formula	space group	system	functional	remark	result	lab value
tetragonal ordered ZnSn0.5Ge0.5As2	I-4	-	BEEF-vdW	doubtful: the gap is so narrow that the bands may be crossed or inverted	calculated VBM–CBM gap 0.04 eV	-
KFeS3	R-3m	-	r2SCAN meta-GGA	-	elastic tensor component C44 9.63 GPa; VRH Poisson's ratio 0.320; aggregate compressional wave velocity VP 4.468 km s⁻¹; transverse acoustic velocity vT in polycrystalline form 2.297 km s⁻¹; Debye temperature ΘD from the average sound velocity 275.9 K	-
monoclinic BaPt2GeBi (100) surface	P2_1/m	9.5 Å film	r2SCAN meta-GGA	-	average nearest-neighbour interatomic distance 2.674 Å; film thickness (nucleus to nucleus) 7.801 Å; minimum nearest-neighbour distance 2.419 Å	-
Ca6Pt5Ag	Cmmm	(010) surface, 14.6 Å film	PET-OMat-S (machine-learned potential)	-	E_surf 0.70 J m⁻²	-
orthorhombic Cd2HgTe3	Cmc2_1	-	PET-OMAD-S (machine-learned potential)	-	average volume per atom 34.4 Å³ per atom	-
orthorhombic CaYIr2Ga (100) surface	Imm2	10.1 Å film	r²SCAN+D3(BJ)	-	E_surf 1.62 J m⁻²	-
rhombohedral Ca4Zn3Sn	R-3m	Ga_Zn center (8-fold site), 1 in 12	r²SCAN+SOC	-	density of states within about 0.4 eV of the Fermi energy 0.522 states/eV per atom	-
cubic CsKLiAlH6	F-43m	-	DFT (PBEsol)	-	harmonic mean of the directional hole effective masses 0.626 m_0; Hill shear modulus 18.68 GPa; Young's modulus (Voigt–Reuss–Hill average) 46.37 GPa; highest Γ-point phonon frequency of the simulation cell 1384 1/cm; VRH Poisson's ratio 0.241; aggregate compressional wave velocity VP 4.509 km s⁻¹	-
NaYO2	C2/c	neutral Li interstitial, 32-atom cell, from the pure elements	vdW-DF-C09	doubtful: it includes the strain energy of another functional's geometry	defect formation enthalpy ΔHf 2.49 eV	-
rhombohedral CaHfN2	R-3m	-	SevenNet-0 (machine-learned potential)	-	Hill shear modulus 93.38 GPa; Young's modulus (Voigt–Reuss–Hill average) 228.2 GPa; elastic tensor component C11 281.4 GPa; elastic tensor component C12 85.76 GPa; elastic tensor component C13 57.50 GPa; elastic tensor component C33 267.9 GPa	-
Mn2CoB2	Cmmm	Ni substituting for Mn, 25% Ni	r2SCAN meta-GGA	-	density of states within about 0.4 eV of the Fermi energy 0.463 states/eV per atom; spin polarisation near the Fermi level -2.79 %; net spin magnetisation per cell 10.34 Bohr magnetons; maximum atom-resolved spin moment 2.586 Bohr magnetons	-
MoWPt4	P6/mmm	-	PET-OMat-S (machine-learned potential)	-	average volume per atom 15.6 Å³ per atom	-
tetragonal YRu2GeSi (100) surface	I4mm	6.2 Å film	r2SCAN meta-GGA	-	E_surf 2.23 J m⁻²	-
orthorhombic V2Ga3Si	Fdd2	-	MACE-MPA-0 (machine-learned potential)	-	formation energy -0.12 eV atom⁻¹	-
rhombohedral WSn3S4Se4	R3m	-	rev-vdW-DF2	-	density of states within about 0.4 eV of the Fermi energy 0.457 states/eV per atom	-
SrTiO3	R-3	(11-20) surface, 5.4 Å film	HSE06 hybrid DFT	-	calculated VBM–CBM gap 5.15 eV	bulk SrTiO3 (Pm-3m): band gap 3.2 eV (298 K)